Compound & Space group & Case & Functional & Remark & Energy of formation [eV] \\
\hline
niobium molybdenum rhenium selenide Nb$_2$MoReSe$_8$ & Pmm2 & neutral rhenium-on-selenium antisite (site 2 of 4), 24-atom cell, from the pure elements & MS-B86bl & doubtful: it includes the strain energy of another functional's geometry & 4.49 \\
Ga$_{3}$Al$_{3}$P$_{4}$As$_{2}$ & P3m1 & neutral V$_{\mathrm{P}}$ (site 1 of 4), 48-atom host supercell, chemical potentials taken from the elemental phases & HSE06 hybrid DFT & doubtful: it includes the strain energy of another functional's geometry & 3.57 \\
MgAg5Zn2 & I4/mcm & neutral Zn-on-Mg antisite, 32-atom cell, from the pure elements & DFT (PBEsol) & - & 0.34 \\
Ru$_{4}$Ir$_{5}$ & I4/mmm & neutral V$_{\mathrm{Ir}}$ (next to 6 Ir and 6 Ru), 27-atom supercell, Ru-rich conditions & HSE06 hybrid DFT & doubtful: it includes the strain energy of another functional's geometry & 3.00 \\
MgPt$_{2}$Al & I4/mmm & neutral V$_{\mathrm{Pt}}$, 32-atom host supercell, chemical potentials taken from the elemental phases & r2SCAN meta-GGA & - & 2.12 \\
MoIr$_{5}$Al$_{4}$ & P4/mmm & neutral V$_{\mathrm{Mo}}$, 40-atom host supercell, chemical potentials taken from the elemental phases & r2SCAN+SOC & doubtful: it includes the strain energy of another functional's geometry & 3.07 \\
Zr2BiO2 & I4/mmm & neutral Zr-on-Bi antisite, 25-atom cell, from the pure elements & WC & doubtful: it includes the strain energy of another functional's geometry & 2.83 \\
Ir$_{5}$In$_{3}$ & Cmmm & neutral V$_{\mathrm{In}}$ (next to 4 In and 8 Ir), 32-atom supercell, In-rich conditions & HSE06 hybrid DFT & doubtful: it includes the strain energy of another functional's geometry & 2.96 \\
Y6GaBi2 & P-62m & neutral Ga interstitial, 27-atom cell, from the pure elements & DFT (PBEsol) & - & -0.34 \\
Sc$_{3}$In$_{2}$AlN$_{6}$ & P$\bar{3}$m1 & neutral Al$_{\mathrm{Sc}}$ (site 1 of 2), 36-atom host supercell, chemical potentials taken from the elemental phases & r2SCAN meta-GGA & - & 2.11 \\
La$_{3}$P$_{2}$ & R$\bar{3}$m & neutral V$_{\mathrm{P}}$, 35-atom supercell, P-rich conditions & r2SCAN meta-GGA & - & 4.28 \\
MgV$_{2}$Cl$_{6}$ & C2/m & neutral v$_{\mathrm{Cl}}$ (next to 2 Mg and 1 V), 27-atom host supercell, chemical potentials taken from the elemental phases & r2SCAN+D3(BJ) & not the ground state & 4.70 \\
CaMg5Sc4 & P4/mmm & neutral Ca-on-Mg antisite (site 3 of 3), 40-atom cell, from the pure elements & r2SCAN+D3(BJ)-ATM & - & 1.13 \\
Hg$_{2}$Zn$_{4}$S$_{3}$Se$_{3}$ & P1 & neutral S$_{\mathrm{i}}$, 24-atom host supercell, chemical potentials taken from the elemental phases & DFT-LDA & doubtful: it includes the strain energy of another functional's geometry & 1.02 \\
InAl$_{7}$P$_{4}$As$_{4}$ & Pm & neutral As$_{\mathrm{i}}$, 32-atom host supercell, chemical potentials taken from the elemental phases & r2SCAN+rVV10 & - & 3.51 \\
In2Ga4As5Sb & Pm & neutral As-on-Ga antisite (site 2 of 4), 24-atom cell, from the pure elements & HSE06 hybrid DFT & doubtful: it includes the strain energy of another functional's geometry & 2.21 \\